Relaxed structures from a DFT study of Bi on As's site at the As core of the Frank partial of vacancy type in GaAs (F-43m)

They can include metastable forms and reference structures, such as a clean host or a free molecule. Learned potentials proposed many of the starting structures, and made any amorphous part.

The defect in the dipole's cell (As307BiGa308, charge -2), relaxed in r2SCAN:
616
Lattice="21.3215 -21.2769 -1.8854 20.0624 21.2769 1.9412 0 0 16.0337" pbc="T T T"
Ga 24.001 -14.366 0.04
Ga 26.344 -11.079 0.049
Ga 14.82 -7.405 0.033
Ga 7.864 -6.677 0.027
As 21.716 -5.322 0.043
As 14.841 -4.975 0.016
Ga 24.016 -4.558 0.046
Ga 17.184 -4.347 0.034
As 7.899 -4.226 0.015
Ga 10.265 -3.668 -0.01
Ga 3.351 -3.006 0.013
As 24.103 -2.121 0.033
As 17.245 -1.925 0.025
Ga 29.527 -1.675 0.033
Ga 19.554 -1.186 0.028
Ga 26.359 -1.221 0.022
As 3.468 -0.53 0.009
As 37.711 -0.347 0.043
As 19.119 -18.346 0.079
Ga 21.514 -17.593 0.078
As 21.625 -15.13 0.055
Ga 16.964 -14.11 0.064
As 24.013 -11.896 0.052
As 17.022 -11.647 0.057
Ga 19.37 -10.961 0.057
Ga 12.444 -10.427 0.055
As 26.313 -8.604 0.051
As 19.395 -8.511 0.05
As 12.458 -7.984 0.054
Ga 21.719 -7.77 0.053
Ga 28.518 -7.545 0.077
As 33.084 -7.385 0.08
Ga 35.292 -6.222 0.077
As 28.491 -5.15 0.058
Ga 30.547 -3.849 0.065
As 35.285 -3.704 0.064
Ga 37.647 -2.839 0.058
Ga 12.619 -0.86 0.089
As 12.728 1.477 0.731
As 11.29 4.824 1.798
As 21.04 17.541 1.948
As 8.971 -7.6 2.037
Ga 11.335 -7.024 2.042
As 18.296 -5.197 2.045
As 11.342 -4.578 2.036
Ga 20.61 -4.468 2.047
Ga 13.737 -4.167 2.046
As 4.482 -3.885 2.02
Ga 6.867 -3.235 2.026
As 20.679 -2.029 2.035
As 27.72 -1.929 2.049
As 13.771 -1.775 2.046
Ga 22.987 -1.264 2.038
Ga 16.108 -1.099 2.022
As 7.036 -0.739 2.024
As 34.065 -0.289 2.037
Ga 4.752 0.261 1.994
Ga 38.962 0.452 2.042
Ga 31.872 1 2.023
As 22.977 1.165 2.023
As 16.237 1.308 2.014
Ga 25.283 1.945 2.022
Ga 18.501 2.093 2.011
As 4.973 2.765 1.973
Ga 7.403 3.508 1.982
As 32.159 3.477 2.011
Ga 34.547 4.029 2.014
As 25.288 4.351 2.007
As 18.481 4.524 1.983
Ga 27.636 4.917 2.006
Ga 13.728 5.256 1.952
Ga 20.781 5.293 1.991
As 7.422 6.097 1.981
As 34.666 6.51 2.001
As 27.725 7.346 1.992
As 14.017 7.678 1.969
As 20.835 7.73 1.98
Ga 30.106 7.851 1.994
Ga 23.15 8.463 1.985
Ga 16.275 8.577 1.971
As 9.589 10.072 2.029
As 30.134 10.301 1.985
As 23.185 10.902 1.975
As 16.325 11.033 1.979
Ga 11.704 11.408 1.986
Ga 25.526 11.578 1.977
Ga 18.624 11.856 1.977
As 25.559 14.016 1.965
As 18.644 14.315 1.962
Ga 20.981 15.084 1.962
As 22.694 -18.423 2.086
Ga 17.951 -17.495 2.081
As 25.144 -15.17 2.064
As 18.087 -15.019 2.065
Ga 20.456 -14.29 2.061
Ga 27.495 -14.327 2.054
As 20.509 -11.826 2.059
As 27.526 -11.8 2.069
As 13.562 -11.35 2.057
Ga 22.852 -11.066 2.059
Ga 15.916 -10.727 2.06
Ga 29.702 -10.526 2.104
As 22.863 -8.604 2.056
As 15.934 -8.278 2.054
As 29.755 -8.071 2.088
Ga 25.173 -7.786 2.058
Ga 18.281 -7.635 2.054
Ga 31.894 -6.724 2.082
As 25.159 -5.329 2.052
Ga 27.399 -4.355 2.065
As 31.882 -4.22 2.071
Ga 34.057 -2.907 2.061
Ga 9.546 7.5 2.105
As 12.66 1.589 3.217
Ga 10.975 3.463 3.848
Ga 14.976 2.158 3.902
As 15.041 4.557 3.914
As 17.51 17.606 3.949
Ga 19.881 18.394 3.949
As 19.974 20.869 3.933
As 12.463 -7.968 4.038
Ga 7.871 -6.663 4.043
Ga 17.182 -4.334 4.048
As 7.909 -4.205 4.037
Ga 3.356 -2.98 4.018
As 24.102 -2.128 4.048
As 17.241 -1.912 4.032
Ga 29.528 -1.683 4.017
Ga 19.55 -1.178 4.031
Ga 12.62 -0.747 3.961
As 3.481 -0.497 3.999
As 37.708 -0.35 4.042
Ga 8.296 0.077 4.013
Ga 1.159 0.381 3.992
As 30.533 0.507 4.033
Ga 35.363 0.522 4.031
As 26.387 1.151 4.041
As 19.54 1.256 4.044
Ga 21.84 2.008 4.022
As 8.565 2.614 3.98
As 35.626 3.048 4.022
Ga 3.776 3.625 3.968
As 28.731 4.112 4.03
As 21.886 4.442 4.001
Ga 31.121 4.475 4.027
Ga 24.196 5.182 4.021
Ga 17.33 5.354 3.965
As 10.873 6.899 4.007
As 31.22 6.928 4.005
Ga 33.587 7.472 4.007
As 24.266 7.608 3.988
As 17.424 7.786 3.971
Ga 26.608 8.259 3.975
Ga 12.789 8.364 3.964
Ga 19.722 8.575 3.985
As 26.645 10.687 3.975
As 12.914 10.791 3.986
As 19.756 11.022 3.982
Ga 29.021 11.229 3.986
Ga 15.147 11.809 3.978
Ga 22.079 11.777 3.981
As 22.117 14.228 3.969
As 15.163 14.283 3.966
Ga 24.47 14.931 3.973
Ga 17.48 15.14 3.963
As 19.115 -18.349 4.089
Ga 21.509 -17.596 4.089
As 21.599 -15.132 4.076
Ga 23.959 -14.362 4.07
Ga 16.967 -14.116 4.069
As 23.995 -11.894 4.072
As 17.027 -11.653 4.061
Ga 26.315 -11.059 4.072
Ga 19.377 -10.965 4.067
Ga 12.452 -10.412 4.052
As 26.306 -8.593 4.074
As 19.401 -8.514 4.058
Ga 21.726 -7.775 4.063
Ga 28.52 -7.553 4.099
Ga 14.823 -7.391 4.069
As 33.072 -7.402 4.088
Ga 35.281 -6.236 4.079
As 21.72 -5.327 4.053
As 28.492 -5.157 4.077
As 14.84 -4.958 4.079
Ga 24.022 -4.567 4.062
Ga 30.548 -3.856 4.08
As 35.28 -3.714 4.062
Ga 10.271 -3.628 4.068
Ga 37.641 -2.845 4.064
Ga 26.357 -1.228 4.059
As 10.332 -1.244 4.557
Ga 28.605 1.826 4.791
Ga 9.537 7.614 5.838
As 7.4 6.192 5.926
As 14.004 7.57 5.927
Ga 27.499 -14.331 6.043
As 8.99 -7.595 6.043
As 18.296 -5.203 6.049
As 11.372 -4.635 6.044
Ga 13.701 -3.976 6.045
As 4.494 -3.861 6.021
Ga 6.872 -3.16 6.031
As 20.664 -2.037 6.039
As 13.769 -1.52 6.038
Ga 22.97 -1.27 6.045
Ga 16.129 -1.035 6.021
As 7 -0.634 6.026
As 34.127 -0.324 6.046
Ga 4.723 0.305 6
Ga 38.953 0.449 6.05
Ga 31.932 0.876 6.034
As 22.931 1.158 6.025
As 16.007 1.377 6.018
Ga 25.206 1.913 6.029
Ga 18.343 2.109 6.016
As 4.974 2.804 5.971
As 32.157 3.411 6.02
Ga 7.401 3.616 5.964
Ga 34.534 4.018 6.024
As 25.322 4.339 6.011
As 18.453 4.537 5.987
Ga 13.855 5.12 5.96
Ga 27.658 5.053 6.011
Ga 20.763 5.282 5.997
As 34.668 6.501 6.012
As 27.714 7.446 5.998
As 20.848 7.723 5.982
Ga 30.112 7.871 6.002
Ga 16.252 8.529 5.976
Ga 23.161 8.467 5.991
As 9.541 10.087 5.991
As 30.144 10.317 5.993
As 23.194 10.906 5.985
As 16.297 10.994 5.976
Ga 11.683 11.389 5.978
Ga 25.539 11.565 5.987
Ga 18.601 11.844 5.98
As 25.571 14.012 5.977
As 18.635 14.306 5.968
Ga 20.976 15.086 5.969
As 21.043 17.546 5.956
As 22.698 -18.424 6.095
Ga 17.948 -17.494 6.091
As 25.145 -15.17 6.075
As 18.082 -15.017 6.081
Ga 20.448 -14.289 6.083
As 20.511 -11.825 6.078
As 27.509 -11.812 6.086
As 13.558 -11.342 6.062
Ga 22.855 -11.065 6.085
Ga 15.919 -10.748 6.066
Ga 29.688 -10.574 6.112
As 22.866 -8.604 6.076
As 15.943 -8.307 6.056
As 29.769 -8.112 6.103
Ga 25.18 -7.791 6.089
Ga 18.283 -7.639 6.06
Ga 11.369 -7.062 6.051
Ga 31.895 -6.736 6.092
As 25.163 -5.334 6.075
Ga 20.607 -4.473 6.053
Ga 27.414 -4.384 6.097
As 31.885 -4.228 6.084
Ga 34.073 -2.93 6.069
As 27.735 -1.951 6.071
As 12.032 3.508 6.083
Ga 28.603 1.825 7.264
As 10.372 -1.217 7.491
As 10.677 6.927 7.82
Ga 10.702 4.386 7.936
Ga 12.822 8.22 7.923
As 19.972 20.869 7.939
Ga 14.82 -7.393 8.04
Ga 7.879 -6.657 8.037
As 14.838 -4.96 8.012
Ga 17.179 -4.328 8.043
As 7.922 -4.198 8.019
Ga 10.28 -3.601 8.011
Ga 3.359 -2.976 8.02
As 17.233 -1.905 8.03
Ga 19.543 -1.176 8.039
Ga 26.348 -1.222 8.044
As 3.482 -0.491 8.008
Ga 8.371 0.149 7.992
Ga 1.159 0.379 8.003
As 30.528 0.504 8.031
As 26.385 1.157 8.024
As 19.542 1.258 7.994
Ga 21.84 2.01 8.022
As 8.6 2.799 7.976
As 35.625 3.045 8.03
Ga 3.782 3.626 7.976
As 28.729 4.118 7.998
As 21.886 4.444 8.004
As 15.1 4.524 7.997
Ga 31.121 4.475 8.006
Ga 24.196 5.185 7.995
Ga 17.368 5.35 8.015
As 31.22 6.927 8.005
Ga 33.585 7.477 8.011
As 24.271 7.611 7.997
As 17.452 7.783 7.968
Ga 26.613 8.26 8.019
Ga 19.743 8.581 7.981
As 12.881 10.689 7.964
As 26.651 10.689 8
As 19.759 11.028 7.981
Ga 29.026 11.233 7.996
Ga 15.116 11.767 7.97
Ga 22.083 11.786 7.985
As 22.125 14.239 7.973
As 15.146 14.255 7.968
Ga 24.478 14.949 7.973
Ga 17.467 15.126 7.968
As 17.502 17.597 7.955
Ga 19.876 18.391 7.955
As 19.117 -18.348 8.096
Ga 21.51 -17.596 8.096
As 21.613 -15.132 8.09
Ga 23.982 -14.368 8.093
Ga 16.965 -14.112 8.085
As 24.013 -11.9 8.098
As 17.025 -11.65 8.076
Ga 26.346 -11.086 8.117
Ga 19.373 -10.962 8.078
Ga 12.446 -10.42 8.068
As 26.324 -8.615 8.101
As 19.396 -8.511 8.068
As 12.459 -7.974 8.066
Ga 21.719 -7.77 8.074
Ga 28.561 -7.618 8.14
As 33.078 -7.438 8.087
Ga 35.281 -6.251 8.088
As 21.713 -5.323 8.062
As 28.518 -5.205 8.106
Ga 24.012 -4.559 8.069
Ga 30.55 -3.86 8.092
As 35.282 -3.725 8.077
Ga 37.641 -2.851 8.073
As 24.094 -2.122 8.053
Ga 29.525 -1.688 8.056
Ga 12.652 -0.639 8.103
As 37.707 -0.355 8.059
Ga 35.362 0.518 8.058
Ga 14.947 2.12 8.137
As 12.61 1.72 8.791
Ga 9.457 7.539 9.786
As 7.368 6.135 9.936
As 14.086 7.666 9.928
As 8.975 -7.598 10.046
As 11.344 -4.567 10.045
Ga 13.736 -4.149 10.035
As 4.493 -3.872 10.023
Ga 6.88 -3.21 10.012
As 20.669 -2.023 10.045
As 13.77 -1.757 10.007
Ga 16.11 -1.092 10.045
As 7.062 -0.7 9.97
Ga 4.762 0.269 10.004
Ga 31.871 0.996 10.039
As 22.971 1.172 10.032
As 16.254 1.313 10.022
Ga 25.277 1.952 10.034
Ga 18.514 2.092 10.029
As 4.966 2.776 9.991
As 32.159 3.475 10.026
Ga 7.384 3.551 9.966
Ga 34.547 4.027 10.03
As 25.282 4.357 10.019
As 18.501 4.524 10.017
Ga 27.633 4.918 10.02
Ga 14 5.258 10.02
Ga 20.795 5.295 10.016
As 34.667 6.508 10.019
As 27.726 7.347 10.009
As 20.856 7.733 9.989
Ga 30.108 7.851 10.01
Ga 23.166 8.47 9.998
Ga 16.333 8.59 9.961
As 9.565 10.002 9.989
As 30.137 10.301 10
As 23.197 10.911 9.989
As 16.311 11.033 9.976
Ga 11.706 11.344 9.97
Ga 25.537 11.589 9.991
Ga 18.618 11.862 9.981
As 25.574 14.03 9.978
As 18.643 14.318 9.972
Ga 20.984 15.093 9.974
As 21.046 17.552 9.961
As 22.691 -18.431 10.102
Ga 17.95 -17.497 10.1
As 25.17 -15.196 10.101
As 18.085 -15.02 10.089
Ga 27.549 -14.408 10.087
Ga 20.454 -14.292 10.093
As 27.55 -11.881 10.14
As 20.508 -11.828 10.085
As 13.561 -11.35 10.069
Ga 22.85 -11.066 10.093
Ga 15.913 -10.725 10.072
As 22.861 -8.604 10.08
As 15.931 -8.276 10.061
As 29.817 -8.238 10.147
Ga 25.173 -7.787 10.09
Ga 18.276 -7.63 10.066
Ga 11.337 -7.016 10.053
Ga 31.905 -6.771 10.097
As 25.158 -5.33 10.074
As 18.289 -5.191 10.053
Ga 20.602 -4.462 10.06
Ga 27.402 -4.365 10.08
As 31.893 -4.256 10.083
Ga 34.059 -2.92 10.073
As 27.713 -1.936 10.062
Ga 22.975 -1.257 10.052
As 34.064 -0.297 10.053
Ga 38.96 0.45 10.054
Ga 29.784 -10.753 10.189
As 11.599 4.692 10.312
As 12.784 1.439 11.286
As 10.9 6.749 11.553
Ga 12.9 8.274 11.928
As 19.97 20.865 11.945
As 12.461 -7.974 12.047
Ga 7.866 -6.673 12.048
As 7.902 -4.218 12.031
Ga 3.351 -3.002 12.022
As 17.244 -1.918 12.049
Ga 29.529 -1.687 12.025
Ga 12.633 -0.871 11.984
As 3.47 -0.526 11.99
Ga 8.274 -0.02 12.006
Ga 1.157 0.372 12.002
As 30.533 0.504 12.048
Ga 35.363 0.52 12.045
Ga 21.851 2.009 12.04
Ga 15.047 2.124 11.953
As 8.545 2.491 11.951
Ga 11.024 2.975 11.976
As 35.625 3.046 12.038
Ga 3.773 3.597 11.993
As 28.73 4.112 12.044
As 21.896 4.444 12.026
As 15.103 4.523 12.039
Ga 31.121 4.475 12.041
Ga 24.204 5.185 12.041
Ga 17.388 5.346 12.025
As 31.219 6.927 12.021
Ga 33.585 7.472 12.022
As 24.268 7.612 12.008
As 17.458 7.781 11.969
Ga 26.61 8.262 11.992
Ga 19.751 8.578 11.992
As 12.881 10.727 11.996
As 26.647 10.69 11.99
As 19.759 11.026 11.986
Ga 29.024 11.23 11.999
Ga 15.13 11.773 11.982
Ga 22.083 11.783 11.99
As 22.123 14.235 11.979
As 15.154 14.257 11.977
Ga 24.478 14.941 11.982
Ga 17.474 15.127 11.975
As 17.506 17.597 11.963
Ga 19.877 18.388 11.962
As 19.118 -18.347 12.107
Ga 21.514 -17.599 12.109
As 21.62 -15.135 12.098
Ga 23.992 -14.371 12.101
Ga 16.962 -14.115 12.087
As 24.01 -11.901 12.097
As 17.019 -11.651 12.076
Ga 26.339 -11.082 12.119
Ga 19.367 -10.962 12.082
Ga 12.45 -10.415 12.065
As 26.316 -8.61 12.093
As 19.392 -8.511 12.071
Ga 21.715 -7.769 12.077
Ga 28.538 -7.584 12.099
Ga 14.821 -7.393 12.075
As 33.103 -7.368 12.108
Ga 35.308 -6.214 12.094
As 21.711 -5.321 12.065
As 28.505 -5.181 12.074
As 14.839 -4.962 12.072
Ga 24.01 -4.557 12.071
Ga 17.182 -4.34 12.063
Ga 30.551 -3.86 12.079
Ga 10.269 -3.661 12.09
As 35.291 -3.701 12.078
Ga 37.651 -2.838 12.078
As 24.094 -2.12 12.058
Ga 19.552 -1.181 12.051
Ga 26.349 -1.221 12.064
As 37.711 -0.346 12.058
As 26.385 1.157 12.05
As 19.555 1.252 12.06
As 10.33 -1.286 12.585
Ga 28.604 1.825 12.803
Ga 9.911 5.932 13.637
As 7.421 5.833 13.913
As 14.058 7.606 13.95
As 4.47 -3.892 14.036
Ga 6.849 -3.229 14.036
As 6.959 -0.731 14.017
Ga 4.679 0.211 14.016
Ga 31.932 0.879 14.048
As 22.936 1.159 14.045
As 16.055 1.34 14.05
Ga 25.211 1.913 14.045
Ga 18.384 2.096 14.043
As 4.927 2.683 13.991
Ga 7.347 3.341 13.983
As 32.156 3.413 14.035
Ga 34.533 4.019 14.039
As 11.542 4.129 14.042
As 25.328 4.339 14.03
As 18.48 4.526 14.038
Ga 27.662 5.054 14.026
Ga 13.844 5.172 14.019
Ga 20.785 5.283 14.03
As 34.663 6.501 14.029
As 27.712 7.447 14.016
As 20.844 7.724 14.007
Ga 30.11 7.871 14.019
Ga 16.313 8.548 13.966
Ga 23.159 8.466 14.011
As 30.142 10.317 14.009
As 23.188 10.904 13.999
As 16.306 11.01 13.989
Ga 11.75 11.451 14.026
Ga 25.534 11.562 14.001
Ga 18.611 11.848 13.987
As 25.565 14.007 13.99
As 18.638 14.309 13.982
Ga 20.978 15.082 13.981
As 21.039 17.54 13.969
As 22.705 -18.426 14.114
Ga 17.948 -17.493 14.108
As 25.231 -15.185 14.075
As 18.082 -15.015 14.095
Ga 27.647 -14.39 14.077
Ga 20.449 -14.29 14.094
As 20.505 -11.825 14.087
As 27.589 -11.843 14.09
As 13.555 -11.342 14.078
Ga 22.846 -11.062 14.09
Ga 15.914 -10.744 14.081
As 22.859 -8.599 14.082
As 15.937 -8.303 14.071
As 29.771 -8.091 14.116
Ga 25.17 -7.78 14.086
As 8.979 -7.602 14.058
Ga 18.278 -7.642 14.076
Ga 11.364 -7.093 14.066
Ga 31.899 -6.719 14.111
As 25.158 -5.324 14.074
As 18.294 -5.207 14.066
As 11.374 -4.673 14.059
Ga 20.605 -4.475 14.07
Ga 27.406 -4.366 14.074
As 31.884 -4.214 14.091
Ga 13.712 -4.041 14.063
Ga 34.075 -2.923 14.085
As 20.668 -2.039 14.058
As 27.737 -1.937 14.06
As 13.784 -1.599 14.058
Ga 22.973 -1.269 14.062
Ga 16.139 -1.075 14.054
As 34.129 -0.32 14.062
Ga 38.958 0.451 14.066
As 9.758 9.998 14.142
Ga 29.761 -10.546 14.16
Ga 28.604 1.83 15.276
As 10.321 -1.296 15.522
Bi 10.523 7.647 15.572
Ga 8.253 -0.019 16.032
Ga 1.161 0.377 16.023
As 30.53 0.514 16.047
As 19.555 1.248 16.027
As 26.39 1.157 16.04
Ga 21.851 2.005 16.047
As 8.522 2.482 16.023
As 35.625 3.048 16.046
Ga 3.796 3.605 15.996
As 28.73 4.121 16.015
As 21.9 4.439 16.032
As 15.026 4.54 16.042
Ga 31.122 4.476 16.023
Ga 24.207 5.182 16.017
Ga 17.328 5.349 16.024
As 31.218 6.928 16.022
Ga 33.583 7.478 16.027
As 24.265 7.608 16.019
As 17.419 7.783 16.001
Ga 26.608 8.257 16.037
Ga 13.055 8.492 15.954
Ga 19.721 8.571 16.005
As 26.643 10.685 16.017
As 12.993 10.888 16.018
As 19.747 11.02 15.998
Ga 29.018 11.229 16.012
Ga 22.072 11.772 16.001
Ga 15.216 11.867 16.007
As 22.111 14.224 15.99
As 15.187 14.325 15.99
Ga 24.462 14.925 15.989
Ga 17.502 15.161 15.988
As 17.519 17.622 15.973
Ga 19.888 18.399 15.973
As 19.979 20.872 15.957
Ga 35.364 0.523 16.075
Ga 15.019 2.142 16.13
Ga 10.964 3.106 16.175
